Calculated properties

orthorhombic Na2PtS2 (sodium platinum sulfide) in Immm, orthorhombic, +1.6% [010] uniaxial strain, lateral dimensions fixed by HSE06 -> mean distance to the nearest neighbour 2.608 Å, shortest distance from Pt to its first shell of neighbours 2.351 Å, longest distance from Pt to its first shell of neighbours 2.351 Å
orthorhombic ordered SrS0.25Se0.75 in Cmmm, orthorhombic, keeping the Ba4SSe3 lattice by r²SCAN -> mean distance to the nearest neighbour 3.278 Å, mean distance from the Sr site to its 6 nearest neighbours 3.295 Å
orthorhombic ordered Mg0.5Zn0.5Te in Pmn21, orthorhombic, +3% [100] uniaxial strain, lateral dimensions fixed by HSE06 -> mean distance to the nearest neighbour 2.711 Å, shortest distance from Zn to its first shell of neighbours 2.679 Å, longest distance from Zn to its first shell of neighbours 2.729 Å
tetragonal ScCrIr6 intermetallic in P4/mmm, tetragonal, keeping the TiCrIr6 lattice by PBEsol -> mean distance to the nearest neighbour 2.634 Å, mean distance from the Sc site to its 12 nearest neighbours 2.726 Å
monoclinic Pd8AuGe2 (palladium gold germanide) in C2/m, monoclinic, under biaxial strain of +3% in the (001) plane, other dimensions fixed by r²SCAN -> mean distance to the nearest neighbour 2.508 Å, shortest distance from Ge to its first shell of neighbours 2.434 Å, longest distance from Ge to its first shell of neighbours 2.751 Å
monoclinic Ru6CuRhAl16 intermetallic in C2/m, monoclinic, under biaxial strain of +3% in the (001) plane, other dimensions fixed by r²SCAN -> mean distance to the nearest neighbour 2.603 Å, shortest distance from Cu to its first shell of neighbours 2.598 Å, longest distance from Cu to its first shell of neighbours 3.259 Å
AgGaO2 in Pna21, +3.6% shear strain between [001] and [010] by HSE06 -> mean distance to the nearest neighbour 1.968 Å, shortest distance from O to its first shell of neighbours 1.835 Å, longest distance from O to its first shell of neighbours 1.851 Å
TiIrCuIn in F-43m, +1.6% biaxial strain in the (111) plane, other dimensions held by r²SCAN -> mean distance to the nearest neighbour 2.709 Å, shortest distance from Cu to its first shell of neighbours 2.718 Å, longest distance from Cu to its first shell of neighbours 2.763 Å